Computed values

| formula | symmetry | system | theory | result |
|---|---|---|---|---|
| Rb2Cd2SSe2 | C2/m, monoclinic | - | PBEsol | lowest zone-centre optic mode frequency (negative when imaginary) 27.39 cm⁻¹ |
| CsBaIrH6 | F-43m, cubic | substitutional Ni impurity at the Ir site, 1 of 8 replaced | HSE06+SOC | computed widest band gap in the vicinity of the Fermi level 2.356 eV; total spin moment per cell 0.996 Bohr magnetons; highest spin magnetic moment among all atomic sites 0.420 Bohr magnetons; maximum on-site orbital magnetic moment (absolute value) 0.009 Bohr magnetons |